Simulation summary

r2SCAN meta-GGA run on H at the Rh(111)/TiN(111) coincidence interface with Ti-terminated TiN, one solute atom per 1.00 nm², matched at 16:13 surface cells, rotated by 13.9°, TiN strained by -0.4% and -0.4% (remark: not checked against measurements; an idealized interface, with no sites tried inside the TiN; the conductor would break within itself first) finished: free-surface segregation energy from an interstitial site in bulk Rh (negative if bound) (solute on the TiN fracture surface) = -1.62 eV
r2SCAN meta-GGA run on boron at the coincidence-lattice interface of rhodium (111) with the (0001) face of β-phase Si3N4, one solute atom per 1.56 nm², matched at 25:3 surface cells, rotated by 30°, Si3N4 strained by 2% and 2% (remark: not checked against measurements; an idealized interface, with no sites tried inside the Si3N4; the host has moments that may be an artifact; may not be fully relaxed; includes a transfer of charge that parted faces wouldn't have) finished: free-surface segregation energy from an interstitial site in bulk Rh (negative if bound) (solute on the Si3N4 fracture surface) = 0.00 eV
r2SCAN meta-GGA run on H segregant at the N-terminated Rh(111)/WC-type TaN(0001) coincidence interface, one solute atom per 1.00 nm², matched at 16:13 surface cells, rotated by 13.9°, TaN strained by 1.5% and 1.5% (remark: not checked against measurements; an idealized interface, with no sites tried inside the TaN; the host has moments that may be an artifact; the fracture surfaces are metastable) finished: free-surface segregation energy from an interstitial site in bulk Rh (negative if bound) (solute on the TaN fracture surface) = -1.51 eV
r2SCAN meta-GGA run on O solute at the Σ9(114)[1-10] STGB in fcc Rh, one solute atom per 1.23 nm² (remark: not checked against measurements; the host has moments that may be an artifact; the fracture surfaces are metastable) finished: free-surface segregation energy from an interstitial site in bulk Rh (negative if bound) (solute at its most stable site on either fracture surface) = -3.34 eV
r2SCAN meta-GGA run on N at the coincidence interface of Rh(111) with Ti(0001), one solute atom per 1.00 nm², matched at 16:13 surface cells, rotated by 13.9°, Ti strained by 1.6% and 1.6% (remark: not checked against measurements; an idealized interface, with no sites tried inside the Ti; a lower, rearranged form isn't counted; the conductor would break within itself first) finished: free-surface segregation energy from an interstitial site in bulk Rh (negative if bound) (solute on the Ti fracture surface) = -4.79 eV
r2SCAN meta-GGA run on B at the coincidence interface of Rh(111) with O-terminated α-quartz SiO2(0001), one solute atom per 0.81 nm², matched at 13:4 surface cells, rotated by 13.9°, SiO2 strained by -1.5% and -1.5% (remark: not checked against measurements; an idealized interface, with no sites tried inside the SiO2; the host has moments that may be an artifact; the fracture surfaces are metastable; the bare oxygen-rich face may have a lower form) finished: free-surface segregation energy from an interstitial site in bulk Rh (negative if bound) (solute on the Rh fracture surface) = -0.92 eV
r2SCAN meta-GGA run on C at the coincidence interface between Rh(111) and bcc Ta(110), one solute atom per 0.75 nm², matched at 6:5 surface cells, rotated by 19.5°, Ta strained by -0.4% and -2.4% (remark: not checked against measurements; an idealized interface, with no sites tried inside the Ta; the host has moments that may be an artifact; the conductor would break within itself first) finished: free-surface segregation energy from an interstitial site in bulk Rh (negative if bound) (solute on the Ta fracture surface) = -2.20 eV
r2SCAN meta-GGA run on B at the Rh(111)/3C-SiC(111) coincidence interface with Si-terminated SiC, one solute atom per 0.75 nm², matched at 4:3 surface cells, rotated by 30°, SiC strained by 0.7% and 0.7% (remark: not checked against measurements; an idealized interface, with no sites tried inside the SiC; a lower, rearranged form isn't counted; the conductor would break within itself first; includes a transfer of charge that parted faces wouldn't have) finished: free-surface segregation energy from an interstitial site in bulk Rh (negative if bound) (solute on the SiC fracture surface) = -0.36 eV